Task: estimate the r2SCAN meta-GGA result for Ti$_2$Fe$_2$IrPtGa$_2$ (space group P-4m2, tetragonal).
Answer: Ir quadrupolar coupling magnitude 59.3 MHz, highest NQR transition frequency for Ir 29.7 MHz, electric field gradient V$_{zz}$ at Pt 3.76 ×10²¹ V/m² and EFG asymmetry parameter η at the Pt site 0.81

Q: What does HSE06 with spin–orbit coupling give for electrons in In4Se3 (space group Pnnm)?
A: The (S²σ/τ)_max at T = 300 K is 4.7 ×10¹⁰ W/(m K² s), the (S²σ/τ)_max at T = 600 K is 17 ×10¹⁰ W/(m K² s) and the (S²σ/τ)_max at T = 900 K is 33 ×10¹⁰ W/(m K² s).

Task: estimate the r2SCAN meta-GGA result for CrNi$_5$ (space group Amm2, orthorhombic).
Answer: magnetic moment per atom 0.49 Bohr magnetons per atom

Task: estimate the r2SCAN with spin–orbit coupling result for orthorhombic SiP (space group Cmc21).
Answer: σ$_{aa}$/τ at zero doping and T = 600 K 1.3e-05 ×10¹⁸ per Ω m s, intrinsic σ/τ along b at 600 K 9.9e-06 ×10¹⁸ per Ω m s and intrinsic c-axis conductivity per unit relaxation time (σ$_c$/τ) at T = 600 K 7.3e-06 ×10¹⁸ per Ω m s

Q: What does r2SCAN shifted to the HSE06 gap give for Ca$_2$Ag$_2$F$_7$ (space group C2/m, monoclinic)?
A: The index of refraction n for 589 nm light is 0.97.

Task: estimate the r2SCAN meta-GGA result for TaNbMoFe (space group F-43m).
Answer: mean spins by Hirshfeld partitioning (Fe) 1.54 μB

Task: estimate the r2SCAN+rVV10 result for Tl$_2$AgU$_2$Se$_6$ (space group C2/m, monoclinic).
Answer: EFG asymmetry parameter η at the Tl site 0.12

Q: What does HSE06 hybrid DFT give for Sb-site Cr (CrSb) in K$_2$AgSb$_3$O$_9$ (space group Pn-3, cubic)?
A: The ε(+/0) − E$_v$ is 0.22 eV and the donor ionization energy (+/0) is 2.70 eV.